DFT results

At the PBEsol on r2SCAN+rVV10 geometries level, the TiN/o-Hf0.5Zr0.5O2/TiN stack in short circuit ((001)-oriented Pca2_1 film, Ti-terminated (111) electrodes) (single-domain ordered alloy with 8 cation layers, abrupt contacts to rock-salt TiN strained to the film's lattice, zero of polarization at cubic fluorite, polarized away from the top contact, where 1/2 F is added per outermost cation) (remark: not checked against measurements; the reference film became distorted at an interface) shows a top-interface n-type SBH change from its stoichiometric value of -0.24 eV. At the TASK on r2SCAN+rVV10 geometries level, a shorted capacitor of polar (Pca21) Hf0.5Zr0.5O2 (111) between Ru(0001) electrodes (6 cation planes thick, ordered alloy, hcp Ru strained to fit the film, abrupt single-domain model, polarization counted from cubic fluorite, with 1/2 O removed for each outermost cation at its top interface, polarized away from the top interface) (remark: not checked against measurements) shows a top-interface n-type SBH change from its stoichiometric value of -0.24 eV. At the TASK on r2SCAN+rVV10 geometries level, a shorted capacitor of tetragonal (P4mm) PbTiO3 (001) between Pt(001) electrodes (17 cation planes thick, ending in TiO2, fcc Pt strained to fit the film, abrupt single-domain model, with Hf in place of all the outermost cations at its top interface, polarized away from the top interface) (remark: not checked against measurements) shows a top-interface n-type SBH change from its stoichiometric value of -0.26 eV. At the RPBE on r2SCAN+rVV10 geometries level, a P4mm PbTiO3(001) ferroelectric capacitor with RuO2-terminated SrRuO3(001) top and bottom electrodes in short circuit (17 cation planes thick, ending in PbO, cubic perovskite SrRuO3 strained to fit the film, abrupt single-domain model, with Sr in place of all the outermost cations at its top interface, polarized away from the top interface) (remark: not checked against measurements; sensitive to spin; a band edge is near the Fermi level in r2SCAN+rVV10, so carriers may spill into the film; a band edge is near the Fermi level in r2SCAN+rVV10, so carriers may spill into the film in the reference capacitor) shows a top-interface n-type SBH change from its stoichiometric value of 0.26 eV. At the PBEsol on r2SCAN+rVV10 geometries level, a short-circuited Mo(110)/Hf0.5Zr0.5O2(001)/Mo(110) capacitor with a polar Pca2_1 film (bcc molybdenum constrained to the film's in-plane cell, ordered alloy 8 cationic layers thick, one domain, sharp interfaces, 1/2 surplus hydrogen per outer-layer cation on the top-electrode side, polarization defined against cubic fluorite and pointing away from that side) (remark: not checked against measurements) shows a top-interface n-type SBH change from its stoichiometric value of -0.05 eV. At the r2SCAN+rVV10 level, a wurtzite Al0.67Sc0.33N(0001) film sandwiched between two Pt(111) electrodes under short-circuit boundary conditions (8 cation planes thick, ordered alloy with zigzag chains of the rarer cation, fcc Pt strained to fit the film, abrupt single-domain model, with 1/3 N removed and 1/3 O added for each outermost cation at its top interface, polarized away from the top interface) (remark: not checked against measurements) shows a top-interface n-type SBH change from its stoichiometric value of 0.14 eV. According to PBEsol on r2SCAN+rVV10 geometries, a shorted capacitor of polar (Pca21) Hf0.5Zr0.5O2 (001) between W(110) electrodes (8 cation planes thick, ordered alloy, bcc W strained to fit the film, abrupt single-domain model, polarization counted from cubic fluorite, with 1 O removed for each outermost cation at its top interface, polarized away from the top interface) (remark: not checked against measurements) has a top-interface n-type SBH change from its stoichiometric value of -0.11 eV. At the PBEsol on r2SCAN+rVV10 geometries level, a wurtzite Al0.67Sc0.33N(0001) film sandwiched between two Al(111) electrodes under short-circuit boundary conditions (8 cation planes thick, ordered alloy with zigzag chains of the rarer cation, fcc Al strained to fit the film, abrupt single-domain model, with 1/3 O added for each outermost cation at its top interface, polarized toward the top interface) (remark: not checked against measurements; an electrode reconstructed; an electrode reconstructed in the reference capacitor) shows a top-interface n-type SBH change from its stoichiometric value of -0.31 eV.